DFT results

At the PBEsol ΔSCF on r²SCAN+rVV10 geometries level, a C atom (bonded to 2 H, C and S) of intact adsorbed EtSH on bare anatase TiO2(101) (coverage 0.86 per nm²) (remark: its lab check passed, but had no case like this) shows a core-level C 1s binding energy (from the vacuum level of the adsorbate-free surface, calibrated to one measured line) of 291.00 eV.
According to r²SCAN+rVV10, the reaction Al(PEt3)* + 3 F* → AlF3(PEt3)(g) at the added Al atom (originally bonded to 5 F) on α-AlF3(01-12) with one extra AlF3 formula unit (A = 1.92 nm² per surface cell) (remark: not checked against measurements; a state may be metastable) has a desorption energy of the etch product of 2.91 eV.
At the r²SCAN-D4/SMD//B3LYP-D4 level, the Ge–Si oxidation reaction between HO2⁻ and the GeH(SiH3)F–SiH3 molecular cluster model of SiGe in aqueous solution (explicit solvation by 3 extra waters, 1 molar etchant, oxidation in more than one elementary step) (remark: this method missed its lab check; ωB97M-V's barriers for Ge and SiGe are far above those from measured etch rates) shows a Gibbs energy barrier at 25 °C (largest rise from the reactants or any minimum reached first, even off the path) of 22.2 kJ/mol and a log10 of the Eyring rate per bond in s⁻¹ (25 °C, 1 mol/L of etchant) of 8.9.
At the DFT (PBEsol) level, a cluster of 2 Mn atoms on Si(111) with each top Si atom bonded to one CH3 (unreacted with the surface) (remark: the same calculation in r2SCAN+rVV10 missed its lab check; may include a change of the surface itself; an atom lies within the surface; rests on an intact structure that is metastable against reacting with the surface; the program warned about an electronic state; the flat form isn't level) shows an energy of the heaped or upright form less the flat-lying form of -0.59 eV.
At the r²SCAN + T-matrix and Boltzmann transport level, Fe(i) in cubic aluminium antimonide (q = +1, 3 unpaired spins, without phonon-carrier scattering) (remark: this method missed its lab check on dopants that give free carriers; the defect's scattering is probably a little low; leaves out scattering by the defect's spin or reorientation) shows a lattice thermal conductivity at 300 K (1e17 defects/cm³) of 62.7 W/(m K), a lattice thermal conductivity at 300 K (1e18 defects/cm³) of 61.8 W/(m K), a lattice thermal conductivity at 300 K (1e19 defects/cm³) of 54.5 W/(m K), a lattice thermal conductivity at 300 K (1e20 defects/cm³) of 31.7 W/(m K) and a lattice thermal conductivity at 300 K (1e21 defects/cm³) of 12.3 W/(m K).
According to r²SCAN-D4/SMD//B3LYP-D4, the aqueous Si-N bond scission in Si(SiH3)2(NH2)-NHSiH3, a silicon-rich nitride cluster, by the OH⁻ anion (3 additional explicit water molecules, 1 M etchant, associative mechanism) (remark: this method missed its lab check; the change with temperature is unreliable; ωB97M-V's Si-N barriers are far below those from measured etch rates) has a log10 of the Eyring rate per bond in s⁻¹ (80 °C, 1 mol/L of etchant) of 4.2.
At the r²SCAN+rVV10//rev-vdW-DF2 level, the reaction Hf(MeCp)2(NH2)* + H* → Hf(MeCp)(NH2)* + MeCpH* on Hf/N-terminated HfN(100) (MeCpH: 1-methylcyclopentadiene) (remark: the same calculation in rev-vdW-DF2 missed its lab check; the saddle is only one stage's, and another may be higher; DFT didn't follow the whole path) shows an activation barrier from the separately adsorbed reactants of 1.46 eV.
At the r²SCAN ΔSCF level, a Zn atom (neighbours O at 1.90, 1.94, 2.03 and 2.18 Å; nearest metal In at 2.77 Å; 2.93 Å from the defect) at interstitial H (charge +1; as a hydroxyl; nearest metals Zn at 2.5 Å, Zn at 2.5 Å, Zn at 2.5 Å, In at 2.7 Å and In at 2.8 Å) in amorphous In-Zn oxide (In:Zn = 1:1) (remark: not checked against measurements; a learned potential made the glass; includes a lasting rearrangement of the glass; without the cell's charged background, about 0.2 eV higher per unit of positive charge) shows a core-level Zn 2p binding-energy shift (relative to its element's mean in the defect-free film) of 0.87 eV.